DFT results

## Ca2MgSnN (P4/mmm, No. 123)
r2SCAN meta-GGA results
plasma frequency: 3.35 eV
Fermi velocity vF (rms): 5.24 ×10⁵ m/s
bulk resistivity × electron mean free path: 25.1 ×10⁻¹⁶ Ω m²
lowest plasma frequency ωp: 2.25 eV
maximum plasma frequency: 4.85 eV
ρ0λ along the best axis: 13.3 ×10⁻¹⁶ Ω m²

## ordered PbTe0.25Se0.75 (Cmmm, No. 65)
r²SCAN+rVV10 results
formation energy relative to the convex hull: 14 meV per atom
E_coh per atom: 3.49 eV atom⁻¹
density: 8.19 g/cm^3
formation energy with SOC: -0.509 eV atom⁻¹

## Rh2TaSi (Cmcm, No. 63)
r2SCAN meta-GGA results
reflectivity at 450 nm: 54 %
reflectivity at 550 nm: 55 %
reflectivity at 633 nm: 58 %
reflectivity at 650 nm: 57 %

## SrIrZnGa (R3m, No. 160), 193Ir Mössbauer parameters
r2SCAN meta-GGA results
Ir isomer shift relative to Ir metal: 0.58 mm/s

## MgAu3In (P21/m, No. 11)
r2SCAN meta-GGA results
NN Au–In separation: 2.73 angstrom
NN Mg–Au separation: 2.74 angstrom

## Zr3Al2N (P4132, No. 213)
r2SCAN meta-GGA results
magnitude of CQ(Al): 6.20 MHz
highest zero-field quadrupole resonance frequency of the Al nuclei: 1.86 MHz
Vzz(N): -0.51 ×10²¹ V/m²
quadrupole asymmetry parameter for nitrogen: 0.00
magnitude of CQ(N): 0.250 MHz
highest zero-field quadrupole resonance frequency of the N nuclei: 0.188 MHz

## Rb3FeF6 (Fm-3m, No. 225)
r²SCAN+U results
calculated smallest direct gap: 4.06 eV

## CsMnP (P4/nmm, No. 129)
r²SCAN+rVV10 results
Vzz(Cs): 0.83 ×10²¹ V/m²
quadrupole asymmetry parameter for cesium: 0.00
magnitude of CQ(Cs): 0.069 MHz
highest zero-field quadrupole resonance frequency of the Cs nuclei: 0.015 MHz
Vzz(Mn): 3.10 ×10²¹ V/m²
quadrupole asymmetry parameter for manganese: 0.00

## Ca7SCl12 (R-3, No. 148)
HSE06 hybrid DFT results
calculated smallest direct gap: 6.09 eV
calculated band gap in the presence of spin-orbit coupling: 6.04 eV

## Nb12PdGa3 (Pmmm)
r2SCAN meta-GGA results
average volume per atom: 17.2 Å³ per atom

## Ba2YWO6 (P42/m, No. 84)
r²SCAN+U results
W local moment: 0.43 μ_B

## ScFe6Ge4 (R-3m, No. 166)
r2SCAN meta-GGA results
second-order elastic constant C11: 269 GPa
second-order elastic constant C12: 81.8 GPa
second-order elastic constant C13: 63.8 GPa
second-order elastic constant C33: 305 GPa
second-order elastic constant C44: 42.3 GPa
second-order elastic constant C14: -8.9 GPa